| crystal | symmetry | system | method | result |
|---|---|---|---|---|
| BaSrCrO4 | P21/m | (010) surface, 5.8 Å film | PBEsol | largest spin moment on one atom 1.463 μB |
| CaCoPdGe2 | I-4m2, #119 | neutral vacancy on the Ge sublattice (V_Ge), 25-atom cell | r²SCAN+rVV10 | density of states within about 0.4 eV of the Fermi level 0.505 states/eV per atom; spin polarisation near the Fermi level -6.14 %; net spin moment of the cell 6.141 μB; largest spin moment on one atom 1.631 μB |